According to r²SCAN+rVV10, amorphous C62Si38 at 2.567 g/cm³ (remark: a learned potential made the glass) has a Young's modulus of 232 GPa, a mean coordination of 3.71, a mean bond length of 1.840 Å, a formation energy of 0.400 eV/atom and a pressure of -4.8 GPa.

According to r²SCAN+rVV10, a-Si<sub>37</sub>C<sub>63</sub> (at.%, 2.605 g/cm3) (remark: a learned potential made the glass) has a Young's modulus of 243 GPa, a mean bond length of 1.814 Å, a formation energy of 0.409 eV/atom and a pressure of -4.0 GPa.

According to r²SCAN+rVV10, a-Si<sub>58</sub>C<sub>14</sub>N<sub>13</sub>H<sub>15</sub> (at.%, 2.058 g/cm3) (remark: a learned potential made the glass) has a Young's modulus of 91.4 GPa, a mean bond length of 2.069 Å, a formation energy of -0.0125 eV/atom and a pressure of -3.1 GPa.

According to r²SCAN+rVV10, amorphous B71N29 at 2.397 g/cm³ (remark: a learned potential made the glass) has a Young's modulus of 287 GPa, a mean coordination of 4.14, a mean bond length of 1.643 Å, a formation energy of -0.371 eV/atom and a pressure of -1.2 GPa.

At the r²SCAN+rVV10 level, a-Si<sub>52</sub>C<sub>22</sub>H<sub>26</sub> (at.%, 1.970 g/cm3) (remark: a learned potential made the glass) shows a Young's modulus of 84.1 GPa, a mean bond length of 2.107 Å, a formation energy of 0.176 eV/atom and a pressure of -1.9 GPa.

According to r²SCAN+rVV10, a-Si<sub>39</sub>C<sub>45</sub>H<sub>16</sub> (at.%, 2.368 g/cm3) (remark: a learned potential made the glass) has a Young's modulus of 195 GPa, a mean bond length of 1.907 Å, a formation energy of 0.143 eV/atom and a pressure of -7.6 GPa.

According to r²SCAN+rVV10, a-C<sub>80</sub>H<sub>20</sub> (2.340 g/cm3) (remark: a learned potential made the glass) has a Young's modulus of 298 GPa, a mean coordination of 3.30, a mean bond length of 1.474 Å, a formation energy of 0.399 eV/atom and a pressure of 5.3 GPa.

At the r²SCAN+rVV10 level, a-As<sub>24</sub>Te<sub>76</sub> (remark: a learned potential made the glass) shows a Young's modulus of 17.8 GPa, a mean coordination of 2.40, a mean bond length of 2.736 Å and a formation energy of 0.122 eV/atom.

At the r²SCAN+rVV10 level, amorphous Si61H33N6 at 1.900 g/cm³ (remark: a learned potential made the glass) shows a Young's modulus of 58.8 GPa, a mean coordination of 3.90, a mean bond length of 2.274 Å, a formation energy of 0.0819 eV/atom and a pressure of 0.69 GPa.

According to r²SCAN+rVV10, a-B<sub>69</sub>N<sub>10</sub>H<sub>21</sub> (at.%, 1.824 g/cm3) (remark: a learned potential made the glass) has a Young's modulus of 163 GPa, a mean coordination of 5.22, a mean bond length of 1.744 Å, a formation energy of -0.0839 eV/atom and a pressure of -2.4 GPa.

According to r²SCAN+rVV10, amorphous C72H28 at 1.817 g/cm³ (remark: a learned potential made the glass) has a Young's modulus of 128 GPa, a mean coordination of 3.17, a mean bond length of 1.435 Å, a formation energy of 0.266 eV/atom and a pressure of 1.2 GPa.

According to r²SCAN+rVV10, a-B<sub>45</sub>C<sub>38</sub>H<sub>17</sub> (at.%, 2.522 g/cm3) (remark: a learned potential made the glass) has a Young's modulus of 370 GPa, a mean coordination of 4.53, a mean bond length of 1.642 Å, a formation energy of 0.321 eV/atom and a pressure of 15 GPa.